{"compound": "CaFeO2", "space_group": "Cmmm, #65", "method": "DFT (PBE)", "remark": "not the ground state", "energy of formation [eV per atom]": -1.79}
{"compound": "Si2AsP", "system": "sheet, -1% biaxial strain in its plane", "method": "HSE06@PBE", "calculated band gap [eV]": 2.47}
{"compound": "Cd6S3SeTe2", "space_group": "P3m1, #156", "method": "Stillinger-Weber (force field)", "lowest optical phonon at the zone centre (negative if imaginary) [cm⁻¹]": 32.16}
{"compound": "La2Co3AuSi4", "space_group": "P-4m2", "method": "r2SCAN meta-GGA", "remark": "doubtful", "energy of formation [eV per atom]": -0.65}
{"compound": "Si5Ge2Sn3", "space_group": "Cm, #8", "method": "PW91", "remark": "doubtful: the k-mesh, or the interpolation on it, may be too coarse", "density of states within about 0.2 eV of the Fermi level [states/eV per atom]": 0.070}
{"compound": "RuPdNi2Si8", "space_group": "P4/mmm, #123", "method": "BLYP", "remark": "doubtful: it includes the strain energy of another functional's geometry", "energy of formation [eV per atom]": -0.10}
{"compound": "Ta2Zr3MoC6", "space_group": "P3m1, #156", "method": "PET-OMAD-S (machine-learned potential)", "remark": "without LO-TO splitting", "top optical phonon [cm⁻¹]": 697}
{"compound": "InAl3PAs3", "space_group": "Pm, #6", "system": "-1.6% uniaxial strain along [001]", "method": "DFT (PBEsol)", "calculated band gap [eV]": 1.09}
{"compound": "Hf4CrN5", "space_group": "I4/m, #87", "method": "DFT (PBE)", "remark": "doubtful: it includes the strain energy of another functional's geometry", "energy of formation [eV per atom]": -1.60}
{"compound": "ZrWS4", "space_group": "P-6m2, #187", "system": "+1% biaxial strain in the (0001) plane", "method": "DFT-LDA", "remark": "doubtful: the average over energy may be far from the value at the Fermi level itself, and can even change the other way", "density of states within about 0.2 eV of the Fermi level [states/eV per atom]": 0.215}
{"compound": "W2IrPt", "space_group": "Pmm2, #25", "system": "-2.25% biaxial strain in the (100) plane", "method": "r2SCAN meta-GGA", "longest distance from Pt to its first shell of neighbours [Å]": 2.805, "strain normal to the (100) plane [%]": 1.706}
{"compound": "Ti3Nb2VN6", "space_group": "Amm2, #38", "system": "+3% biaxial strain in the (001) plane", "method": "r2SCAN meta-GGA", "volume [Å³ per atom]": 10.2}
{"compound": "SnSb", "space_group": "P4/mmm, #123", "system": "+0.75% uniaxial strain along [110]", "method": "WC", "remark": "doubtful", "mean Fermi velocity [10⁵ m/s]": 11.71}
{"compound": "YGaN2", "space_group": "P3m1, #156", "method": "PET-OMAD-S (machine-learned potential)", "lowest optical phonon at the zone centre (negative if imaginary) [cm⁻¹]": 26.51}
{"compound": "WMoSi4", "space_group": "Cmme", "system": "+2% biaxial strain in the (010) plane", "method": "WC", "density of states within about 0.4 eV of the Fermi level [states/eV per atom]": 0.120}
{"compound": "Ge2Bi2Se5", "space_group": "Cm, #8", "method": "DFT-LDA", "remark": "doubtful: it includes the strain energy of another functional's geometry", "energy of formation [eV per atom]": -0.23}